Simulation summary

When the (010) surface of Ge4S2SeTe (P21/m) (5.9 Å film) is calculated with WC, the ionization potential is 4.77 eV.
We ran HSE06+D3 on a freestanding sheet of monoclinic SSb₂SeTe (Cm) (2 layers thick) (remark: doubtful) and found that its ionization potential is 5.69 eV.
We ran DFT (PBEsol) on the (11-20) surface of In3AlN3P (P3m1) (5.3 Å film) and found that its ionization potential is 5.14 eV.
We ran rVV10 on a freestanding sheet of monoclinic Nb₃ReSe₈ (Cm) (1-layer) and found that its ionization potential is 5.47 eV.
We ran BEEF-vdW on the orthorhombic NiYb (010) surface (Pnma) (5.8 Å thick layer) (remark: 4f levels left out) and found that its ionization potential is 3.40 eV.
When the (11-20) surface of Mg2Pb2SnS5 (R-3m) (5.9 Å film) is calculated with DFT (PBEsol), the ionization potential is 4.30 eV.
When the orthorhombic Ag₅Se₄Sr (100) surface (Immm) (8.4 Å thick layer) is calculated with DFT (LDA), the ionization potential is 4.66 eV.
When the monoclinic F₂MnO (010) surface (P2₁/c) (4.9 Å thick layer) is calculated with DFT (PBEsol), the ionization potential is 5.98 eV.
When the orthorhombic Rb₂Se₂Te (110) surface (Cmc2₁) (19.0 Å thick layer) is calculated with DFT (r2SCAN), the ionization potential is 4.09 eV.
We ran hybrid DFT (HSE06) on the (101) surface of AlSb (P42/mnm) (11.3 Å film) and found that its ionization potential is 5.31 eV. Experiment gives AlSb (F-43m) an ionisation energy of 5.2 eV.
We ran DFT (PBEsol) on the orthorhombic Al₂NP (110) surface (Pmc2₁) (6.0 Å thick layer) and found that its ionization potential is 5.63 eV.
We ran DFT (r2SCAN) on the orthorhombic AlIn₂Sb₃ (010) surface (Imm2) (6.8 Å thick layer) and found that its ionization potential is 4.89 eV.
When a freestanding sheet of monoclinic SSb₄Te₅ (Cm) (3 layers thick) is calculated with DFT (PBEsol) (remark: doubtful), the ionization potential is 4.42 eV.
When the monoclinic Ag₂B₂SSe₃ (100) surface (C2) (13.5 Å thick layer) is calculated with HLE17, the ionization potential is 6.93 eV.
When the monoclinic Ba₂BiO₆Sb (010) surface (9.0 Å thick layer) is calculated with HISS, the ionization potential is 5.53 eV.
When a freestanding sheet of monoclinic S₇SeSn₃Zr (Pm) (2 layers thick) is calculated with HLE17, the ionization potential is 7.79 eV.